First-principles data

Calculations on tetragonal ZrO2:Ge,Ce (P42/nmc, 6.25% Ge and 6.25% Ce relative to all cations) (fully relaxed, single Zr28Ge2Ce2O64 SQS) with r²SCAN+rVV10 (remark: not checked against measurements) yield a direction-averaged optical permittivity of 5.21.